Calculated properties

At the r2SCAN+rVV10 level, the Al2As4CdSi (100) surface (#82) shows a specific surface energy of 0.94 J/m2.
At the r2SCAN meta-GGA level, the CoFe2 (10-10) surface (#164) shows a specific surface energy of 2.87 J/m2.
According to r2SCAN+rVV10, the Be3Te4Zn (11-20) surface (#186) has a specific surface energy of 0.48 J/m2.
According to r2SCAN meta-GGA, the C2LaN4Na (101) surface (#97) has a specific surface energy of 0.53 J/m2.
At the r2SCAN+rVV10 level, the NH4Mo6S12·3NH3 (010) surface (#6) shows a specific surface energy of 0.21 J/m2.
At the r2SCAN meta-GGA level, the LaNi2Zn3 (10-10) surface (#191) (NSP calculation) shows a specific surface energy of 1.25 J/m2.
According to r2SCAN meta-GGA, the Co2N2Zn (01-12) surface (#164) (NSP calculation) (remark: perhaps lowered by a distortion) has a specific surface energy of 0.98 J/m2.
At the r2SCAN+U level, the Cu3Nb2O12Ti2 (201) surface (#201) (remark: may be polar) shows a specific surface energy of 1.30 J/m2.
According to r2SCAN+rVV10, the Cs4Se3Zn (101) surface (#2) has a specific surface energy of 0.20 J/m2.
According to DFT (PBEsol), the Ba2Cu2Ga (100) surface (#71) has a specific surface energy of 0.50 J/m2.
At the r2SCAN meta-GGA level, the F13Nb2Sc2 (100) surface (#2) shows a specific surface energy of 0.65 J/m2.
According to r2SCAN meta-GGA, the (100) surface of K3SeF (Pnma) has a specific surface energy of 0.27 J/m2.
At the r2SCAN meta-GGA level, the (111) surface of BaSrScGaSnO3 (Pbcm) shows a specific surface energy of 0.68 J/m2.
According to r2SCAN meta-GGA, the CsN2Ta (101) surface (#122) (remark: may be polar) has a specific surface energy of 1.37 J/m2.
According to r2SCAN meta-GGA, the LiO4RhSi (010) surface (#62) (remark: may be polar) has a specific surface energy of 1.45 J/m2.
At the r2SCAN meta-GGA level, the (02-21) surface of Nb6Tc7Al (R-3) shows a specific surface energy of 3.07 J/m2.